## Y2IrSi (Amm2)
PET-OMat-S (machine-learned potential) results
enthalpy of formation: -0.88 eV atom⁻¹

## Sn3Si5Ge8 (Pm), substitutional Al impurity at the Si site (site 3 of 5), 1-in-10 replacement
r2SCAN meta-GGA results
substitution energy E_sub: -0.11 eV

## SnGa3Pd (P2_1/m), (010) surface plane, film thickness 7.8 Å
r2SCAN meta-GGA results
average nearest-neighbour interatomic distance: 2.545 Å
z_max − z_min of the slab's atomic positions: 6.198 Å
shortest interatomic distance: 2.402 Å

## Ru8Si3Ge9 (P1)
r2SCAN meta-GGA results
remark: doubtful: the cells may differ in a second way, such as a distortion that only some of them made, so their differences needn't come from the stated change
harmonic average of the effective mass of holes over crystal directions: 0.285 m0
mixing energy relative to Ru2Ge3 and Ru2Si3 in the P-4c2 structure: 8.626 meV atom⁻¹

## ZnHgCd2Te4 (P-42m), substitutional In impurity at the Hg site, 1-in-4 replacement
HSE06 hybrid DFT results
calculated width of the largest electronic gap close to EF: 0.974 eV
calculated HOMO-LUMO gap: 0.000 eV

## AlB2P2As (C2), (100) surface plane, film thickness 15.4 Å
HSE06 hybrid DFT results
conduction band minimum below the vacuum level: 4.17 eV

## monoclinic Ga2S3 (Cc), Rh substituting for Ga (site 2 of 2), 1 in 12
WC results
remark: doubtful: it includes the strain energy of another functional's geometry
substitution energy E_sub: 2.79 eV

## Pd2BaGe (P6_3/mmc), (11-20) surface plane, film thickness 4.4 Å
vdW-DF3-opt1 results
remark: doubtful
density of states N(E) averaged over approximately EF ± 0.2 eV: 0.361 states/eV per atom

## SnHf3Se6Te2 (Cm), 2D form, 1L
BEEF-vdW results
density of states N(E) averaged over approximately EF ± 0.2 eV: 0.172 states/eV per atom

## Ge3S2I2 (C2/m), sheet, 2 layers
r2SCAN+rVV10 results
remark: doubtful
harmonic average of the effective mass of holes over crystal directions: 0.138 m0

## InPtMg2Sr (I4mm), neutral antisite In on the Pt sublattice, 25-site supercell, all Δμ = 0 relative to the elemental phases
GGA-PBEsol results
defect formation enthalpy ΔHf: 1.26 eV

## NiAs-type AlP (P63/mmc), (10-10) surface, 18.6 Å film
r2SCAN+rVV10 results
density of states N(E) averaged over approximately EF ± 0.2 eV: 0.150 states/eV per atom

## β-technetium trichloride, neutral antisite Cl on the Tc sublattice, 32-atom cell, Cl-rich growth conditions
PET-OMAD-S (machine-learned potential) results
remark: doubtful: it includes the strain energy of another functional's geometry
defect formation enthalpy ΔHf: -0.75 eV

## Ga2ZnAu2La (P-3m1), (11-20) surface plane, film thickness 8.7 Å
HSE06 hybrid DFT results
electron work function: 3.96 eV

## YPt2Al (R-3m)
HSE06 hybrid DFT results
calculated band gap: 0.00 eV

## MnRbFrF6 (F-43m)
GGA-PBEsol results
largest local spin magnetic moment μ_spin: 2.487 μ_B